Calculated properties

Task: estimate the r2SCAN+U result for LiFe2F6 [P42nm] (temperature: 300, grain: 50).
Answer: four-phonon scattering fraction for heat-carrying modes at room temperature from the Boltzmann transport equation with r2SCAN+U 11.8 %, phonon mean free path at 50% cumulative lattice thermal conductivity at room temperature (BTE, r2SCAN+U) 11.9 nm and κ_L/κ_L,bulk for 50 nm grains at room temperature (r2SCAN+U) 77 %

Task: estimate the r2SCAN result for rhombohedral YNiH6 [R-3m].
Answer: magnetic moment per atom 0.00 μB per atom

Q: What does r2SCAN give for rhombohedral SnGe2N4 [R-3m]?
A: The ion-clamped dielectric constant (r²SCAN) is 5.59.

Q: What does r2SCAN+rVV10 give for the (311) cubic potassium auride surface [Fm-3m]?
A: The VBM depth below vacuum is 4.20 eV.